Calculated properties

| formula | case | functional | result |
|---|---|---|---|
| hydroxylated alpha-Al2O3(0001) (15.3 bridging OH/nm²) | recoil ejection of H from the surface, T = 0 K, cell area A = 1.37 nm², E_recoil = 5.321 eV, outward and ⊥ surface, outermost H bound to 1 surface O, single trajectory | r²SCAN molecular dynamics | kinetic energy of the H along the normal (at 1.87 fs) 2.77 eV; kinetic energy of the H along the normal (at 4.96 fs) 0.73 eV; kinetic energy of the H along the normal (at 10.49 fs) 0.28 eV; kinetic energy of the H along the normal (at 17.9 fs) 0.21 eV; kinetic energy of the H along the normal (at 26.05 fs) 0.18 eV |
| diamond(100)-(2×1), with one H on each dimer atom | recoil ejection of H from the surface, T = 0 K, cell area A = 1.01 nm², E_recoil = 4.908 eV, outward and ⊥ surface, outermost H bound to 1 surface C, single trajectory | r²SCAN molecular dynamics | kinetic energy of the H along the normal (at 1.88 fs) 3.19 eV; kinetic energy of the H along the normal (at 4.46 fs) 1.34 eV; kinetic energy of the H along the normal (at 8.46 fs) 0.59 eV; kinetic energy of the H along the normal (at 14.17 fs) 0.31 eV |